{"compound": "Tl3AsSeS2", "space_group": "Cm", "method": "PET-MAD-S 1.6 (machine-learned potential)", "bulk modulus B [GPa]": 18}
{"compound": "La5Y3O8H8", "space_group": "P-4m2", "method": "MACE-MPA-0 (machine-learned potential)", "bulk modulus B [GPa]": 105}
{"compound": "ordered Al0.75In0.25Sb", "space_group": "P-43m", "method": "GGA-PBE", "bulk modulus B [GPa]": 46}
{"compound": "Ni2Cu3", "space_group": "C2/m", "method": "MACE-MPA-0 (machine-learned potential)", "bulk modulus B [GPa]": 152}